DFT results

We ran B3LYP-D4/C-PCM with 12 explicit outer waters on [VO(C5H7O2)(H2O)3]+ in water (octahedral, doublet, ligand bound by 2 carbonyl O; ligand, in any protonation state: acetylacetonate) and found that its mean bond length from V to the ligand's carbonyl O is 1.993 Å, its mean bond length from V to oxo is 1.604 Å, its mean bond length from V to water is 2.098 Å, its number of hydrogen bonds donated to the outer waters is 6 and its number of hydrogen bonds accepted from the outer waters is 3.